{"formula": "TlMgCl3", "sg": "Pm-3m", "xc": "r²SCAN", "E_f [eV/atom]": -1.78}
{"formula": "rhombohedral LiCu3Se3 (lithium copper selenide)", "sg": "R-3", "xc": "r²SCAN+rVV10", "calculated band-gap energy [eV]": 0.00}